Calculated properties

Within HSE, triclinic C12H19NOZn (space group P-1, #2) is found to have a theoretical electronic band gap of 3.5 eV.